Calculated properties

Compound	System	Functional	Result
aqueous [In(C6H4O2)(OH)(H2O)3]	octahedral, singlet, ligand bound by 2 phenolic O; ligand, in any protonation state: catecholate	B3LYP-D4/C-PCM with 12 explicit outer waters	mean bond length from In to the ligand's phenolic O 2.161 Å; average In–O distance to the hydroxo ligands 2.104 Å; average In–O distance to the coordinated water molecules 2.264 Å; number of hydrogen bonds accepted from the solute by outer-shell water molecules 7; number of H-bonds accepted by the solute from the outer waters 6
aqueous [In(C6H5O2)(H2O)5]²⁺	octahedral, singlet, ligand bound by 1 phenolic O, protonated at phenolic O; ligand, in any protonation state: catecholate	B3LYP-D4/C-PCM with 12 explicit outer waters	mean bond length from In to the ligand's phenolic O 2.111 Å; average In–O distance to the coordinated water molecules 2.215 Å; number of hydrogen bonds accepted from the solute by outer-shell water molecules 10; number of H-bonds accepted by the solute from the outer waters 4